With HSE06 ΔSCF on r2SCAN+rVV10 geometries, we obtain for an N atom (in C12H29N3Ta; bonded to C and Ta; accepting an H bond from O) of the adsorbed product of the step O-H* + Ta(NtBu)(NEt2)3 → O-Ta(NtBu)(NEt2)2* + HNEt2 on hydroxylated hexagonal La2O3(0001), with 10.0 OH per nm² (coverage 0.83 per nm²) (remark: its lab check passed, but had no case like this; one of several forms of this termination; the surface is metastable, as it has a lower form; the product may have lower forms; a little less sure, as it converged slowly) a N 1s binding energy (referenced to the vacuum level of the adsorbate-free surface, calibrated to one measured line) of 399.74 eV.